First-principles data

Formula, System, Functional, Remark, Result
"O-precovered Ru(0001) (0.25 ML, hcp sites, 2×2)", "Cl atom (in Cl3Ti; bonded to Ti, and to Ru of the surface; one of 2 alike) of the adsorbed product of the step TiCl4 → TiCl3* + Cl*, coverage 0.99 per nm²", RPBE ΔSCF on r²SCAN+rVV10 geometries, not checked against measurements; the product may have lower forms, ΔBE(Cl 2p3/2) vs. Cl bonded to Ti in TiCl₄(g) (adsorbate-free surface work function Φ added) -2.68 eV
uncovered (111) face of copper, "Cl atom (in Cl2HSi; bonded to Si; one of 2 alike) of reacted SiHCl3 (split into Cl2HSi (on Cu) and Cl (on Cu)), coverage 1.14 per nm²", PBEsol ΔSCF on r²SCAN+rVV10 geometries, not checked against measurements; other products may be lower, ΔBE(Cl 2p3/2) vs. Cl bonded to Si in SiHCl₃(g) (adsorbate-free surface work function Φ added) -2.72 eV